- ordered InSe0.5S0.5 (R3m), 2D slab, number of layers: 2: PBE+D3(BJ) calculated electronic band gap 1.20 eV